First-principles data

Within hybrid DFT (HSE06), YMnCoGe2 [F222] (remark: doubtful: the cell isn't fully relaxed) is found to have an electronic DOS in a window of about ±0.4 eV centered on the Fermi energy of 0.266 states/eV per atom, a spin polarization ratio near the Fermi energy of -34.52 % and a maximum site-projected spin moment of 4.034 Bohr magnetons.
Within AM05, Ta10 V1 Zr1 [C2/m] is found to have an electronic DOS in a window of about ±0.4 eV centered on the Fermi energy of 1.420 states/eV per atom.
Within DFT (PBEsol), BaCa2LaNi [P4/mmm] is found to have an electronic DOS in a window of about ±0.4 eV centered on the Fermi energy of 0.987 states/eV per atom and a maximum zone-centre vibrational frequency of the computational cell of 188.7 cm⁻¹.
Ni3Pd [Fmmm] was studied in DFT (r2SCAN), where its electronic DOS in a window of about ±0.4 eV centered on the Fermi energy equals 1.183 states/eV per atom, its spin polarization ratio near the Fermi energy equals -76.26 % and its maximum site-projected spin moment equals 0.856 Bohr magnetons.
Al3 Fe2 [I4/mmm] was studied in LDA+SOC, where its electronic DOS in a window of about ±0.4 eV centered on the Fermi energy equals 0.936 states/eV per atom and its maximum site-projected spin moment equals 0.008 Bohr magnetons.
Within optB88-vdW, Sn2 Sr1 [Pnma] is found to have an electronic DOS in a window of about ±0.4 eV centered on the Fermi energy of 0.309 states/eV per atom.
Within TM, Cu3 Ge1 La4 [Pmm2] is found to have an electronic DOS in a window of about ±0.4 eV centered on the Fermi energy of 1.043 states/eV per atom.
Within hybrid DFT (HSE06), C6 Mo3 Si2 Ti1 [P3m1] (uniaxial [0001] strain of -0.75%) is found to have an electronic DOS in a window of about ±0.4 eV centered on the Fermi energy of 0.304 states/eV per atom, a ΔE vs. the undeformed cell of 0.731 meV/atom and a uniaxial stress (+ tensile, − compressive) of -2.703 GPa.